Computed values

crystal & space group & method & result \\
\hline
Sr$_{3}$Cu$_{2}$P$_{4}$ & C2/m, No. 12 & r2SCAN meta-GGA & plasma frequency 1.82 eV; rms band velocity at the Fermi level 4.81 ×10⁵ m/s; product of resistivity and mean free path 80.8 ×10⁻¹⁶ Ω m²; ω$_{p}$,min 0.76 eV; largest principal plasma frequency 2.63 eV; ρ$_{0λ}$ along the best axis 47.1 ×10⁻¹⁶ Ω m² \\
ULi$_{2}$Cs$_{2}$Se$_{4}$ & No. 12 & r²SCAN+rVV10 & absolute value of eQV_zz/h at the lithium nucleus 0.043 MHz; max. NQR freq. (Li) 0.024 MHz \\
BaCr(AsO$_{4}$)$_{2}$ & C2/m, No. 12 & r²SCAN+U shifted to the HSE06 gap & principal refractive index at 589 nm (axis inclined 13° to c) 1.92; real part of the refractive index at 589 nm with the electric field 14° off the b axis 1.94; refractive index at 589 nm nearly parallel to a* 2.23 \\
Na$_{5}$AcO$_{4}$ & C2/m, No. 12 & r2SCAN meta-GGA & electron DOS effective mass 0.38 m₀; effective conduction band density of states (300 K) 5.8e+18 per cm³; energy separation to the next conduction band 2.13 eV; hole effective mass m$_{p}$* 1.8 m₀; valence band DOS mass 11 m₀; effective DOS N$_{v}$ (T = 300 K) 9.2e+20 per cm³ \\